First-principles data

crystal	space group	method	volume [Å³/atom]
Ti3GaAl2	Cmmm, #65	LDA	15.1